DFT results

GdBe2GeSi (space group I4mm) was studied in DFT-r2SCAN, where its max. atomic moment equals 7.09 Bohr magnetons, its magnetization equals 0.00 T, its absolute spin polarisation at the Fermi level equals 0.0 % and its energy of the lowest non-ferromagnetic order relative to the ferromagnetic state equals -27 meV per magnetic atom.